Simulation summary

We ran PET-MAD-S 1.6 (machine-learned potential) on KNaMg2Si4O10F2 (space group C2/m) (-4.5% uniaxial strain along [100]) and found that its energy relative to the unstrained cell is 15.55 meV/atom and its uniaxial stress, positive in tension is -9.004 GPa.
We ran AM05 on Ge2ZrTiO8 (space group #44) (at the lattice parameters of Hf2ZrTiO8) and found that its calculated band gap is 0.94 eV.